Computed values

compound  system  method  remark  per-cell infrared absorption intensity for light polarized normal to the surface [km/mol]
α-cristobalite SiO2(101) with a single-silanol density of 4.9 nm⁻²  band of the Al-O stretch of O bonded to two Al and C (mixed with the rock of CH3 bonded to C; skeletal bend at Al bonded to C and three O; one mode per cell) at the reacting site after the step O-SiMe3* + [AlMe2(OiPr)]2 → O-Al2Me3(OiPr)2* + SiMe4 (earlier: SiMe3(NMe2) binds at O-H and loses NMe2 as HNMe2), computational cell 1.6 nm² in area  PBEsol  not checked against measurements; the product may have lower forms  0.3